Simulation summary

HSE06 on r²SCAN+rVV10 geometries gives HfS2 in space group P-3m1 doped to 1.7×10²¹ cm⁻³ with V on the Hf sublattice (11.1% of sites) (ordered uncharged dopants in a bulk layered crystal, r2SCAN+rVV10-optimized lattice of the undoped material, spin-orbit effects ignored) (remark: not checked against measurements) a mean energy of the third-lowest minority-spin V d level in the conduction band (above the valence band edge) of 3.44 eV, a bottom of the third-lowest minority-spin V d level in the conduction band (above the valence band edge) of 3.26 eV, a top of the third-lowest minority-spin V d level in the conduction band (above the valence band edge) of 3.67 eV, a filling of the third-lowest minority-spin V d level in the conduction band of 0.0 % and a share on V of the third-lowest minority-spin V d level in the conduction band of 45 %.